Calculated properties

We ran r2SCAN with HSE06 band edges on Sb on Sn's site in SnNb2O6 (space group C2/c) (in the growth that favours it most) (remark: further charges may be stable) and found that its formation energy with Fermi level in mid gap is -0.18 eV.
We ran r2SCAN+U on Au1 Cu2 F6 (space group C2/c) and found that its quadrupole coupling size (Au) is 31.4 MHz and its highest NQR line (Au) is 17.4 MHz.
We ran r2SCAN+rVV10 on Au1 Bi6 Pd1 (space group R-3) and found that its quadrupole coupling size (Au) is 142 MHz and its highest NQR line (Au) is 71.1 MHz.
When Cl5 Co1 Fr2 (space group I4mm) is calculated with r2SCAN+U+rVV10, the site moments (Co) is 2.08 μB.